Calculated properties

β-Si3N4, phosphorus–carbon complex (P_Si–C_N), charge 0, C1 symmetry, local vibrational mode: the highest of 2 by HSE06 at r²SCAN's lattice (remark: may lie within the host's longitudinal optical band) → harmonic wavenumber ν̃ 1169 cm^-1
hydroxylated m-HfO2(-111) surface (OH coverage: 2.3 nm⁻² terminal, 2.3 nm⁻² bridging), band of the bend of OH bonded to two Hf (the highest in wavenumber of 5 such; one mode per cell) at the reacting site after the step O-HfCl3* + H2O → O-HfCl2(OH)* + HCl (earlier: HfCl4 binds at O-H and loses Cl as HCl), 1.3 nm² cell by PBEsol (remark: such values missed their lab check in r2SCAN+rVV10; the product may have lower forms) → band position (harmonic approximation) 793 cm^-1
amorphous SiO2 with 4.1 OH per nm², band of the bend of CH bonded to two C and Hf (the 4th highest in wavenumber of 5 such; 2 modes per cell) at the reacting site before the step O-H* + O-Hf(C5H5)(NMe2)2* → (O)2Hf(C5H5)(NMe2)* + HNMe2 (earlier: HfCp(NMe2)3 binds at O-H and loses NMe2 as HNMe2), 1.5 nm² cell by rev-vdW-DF2 (remark: such values missed their lab check in r2SCAN+rVV10; one small patch, and a learned potential made the glass) → intensity-weighted mean harmonic frequency 889 cm^-1
Si(100)-(2×1) with 0.5 ML NH2 and 0.5 ML H (one of each on every dimer, NH2 all on one side of the row), band of the Si-N stretch of NH2 bonded to Si (mixed with the motion of the slab's own bonds; 3 modes per cell) at the reacting site before the step N-H* + MoO2Cl2 → N-MoO2Cl* + HCl, 1.2 nm² cell by PBEsol → intensity-weighted mean harmonic frequency 797 cm^-1
hydroxylated α-Al2O3(0001), with 15.3 bridging OH per nm², band of the antisymmetric C-H stretch of CH3 bonded to Si (4 modes per cell) at the reacting site after the step O-H* + SiMe2(NMe2)2 → O-SiMe2(NMe2)* + HNMe2, 1.4 nm² cell by rev-vdW-DF2 (remark: such values missed their lab check in r2SCAN+rVV10; the product may have lower forms) → intensity-weighted mean harmonic frequency 3001 cm^-1
H–Ge(111) (one Ge–H bond per surface Ge), band of the bend of GeH bonded to three Ge (18 modes per cell), 1.2 nm² cell by rev-vdW-DF2 → intensity-weighted mean harmonic frequency 533 cm^-1
bixbyite In2O3 (Ia-3, No. 206), oxygen–hafnium complex (O_i–Hf_In), charge +1, C1 symmetry, local vibrational mode: the 2nd highest of 2, an asymmetric Hf-O-In stretch by r2SCAN (remark: its lab check passed, but had no case like this; may lie within the host's longitudinal optical band) → harmonic wavenumber ν̃ 663 cm^-1, harmonic frequency ω with the defect oxygen atom labeled as ¹⁸O instead of ¹⁶O 651 cm^-1, vibrational frequency in the harmonic approximation with one nearby O labelled as ¹⁸O rather than ¹⁶O 657 cm^-1